Calculated properties

- originally adsorbate-free Si(100) with buckled dimer rows in p(2×2) order, with 10.2 H nm⁻² added by adsorption, reaction H(g) → H(surface), 1.18 nm² cell: r²SCAN+rVV10 (remark: this method missed its lab check on metals; a rebuilt layer, which a real surface needn't reach) mean energy of reaction for building up this coverage from zero -3.10 eV